First-principles data

According to r²SCAN+rVV10, La4N2Te3 [C2/m, no. 12] has a nearest-neighbour La–N distance of 2.20 angstrom and a nearest-neighbour La–Te distance of 3.19 angstrom.